First-principles data

Calculations on La3Sc3As2S (Cm) with GGA-PBEsol (remark: doubtful: the cell and its end members may not have kept one structure) yield an energy of mixing ΔE_mix (reference states: Sc6As2S and La6As2S, both in space group C2/m) of 40.71 meV per atom.